DFT results

Compound	Case	Functional	Remark	net Rh gain per ALD cycle at a substrate temperature of 100 °C [atoms/nm²]	net Rh gain per ALD cycle at a substrate temperature of 200 °C [atoms/nm²]	net Rh gain per ALD cycle at a substrate temperature of 300 °C [atoms/nm²]	net Rh gain per ALD cycle at a substrate temperature of 400 °C [atoms/nm²]
thermal atomic layer deposition of Rh on Rh(111) from RhH(CO)4 and N2H4, with RhH(CO)4 dosed first	doses: 10 Pa for 2 s then 100 Pa for 10 s, with 5 s purges	a mean-field microkinetic model on rev-vdW-DF2 (worse than guessing on published processes)	this model missed its lab check; the model has no sink for the precursor's carbon, so any that stays limits growth; unlimited, CVD-like growth from an endless supply of gas	8.0	5200	150000	140000